Simulation summary

According to r2SCAN+rVV10, a Si atom (in C6H15O3Si; bonded to 3 O, and to O of the surface) of the adsorbed product of the step O-H* + Si(OEt)4 → O-Si(OEt)3* + EtOH on α-cristobalite SiO₂(101) slab with single (Q3) silanols at a coverage of 4.9 nm⁻² (coverage = 0.61/nm2) (remark: the product may have lower forms) has a shortest Si-O bond distance of 1.61 angstrom, a largest bonded Si–O distance of 1.63 angstrom, a d(Si–O_surf) of 1.61 angstrom and a Δz above the uppermost heavy atom of the adsorbate-free surface of 1.2 angstrom.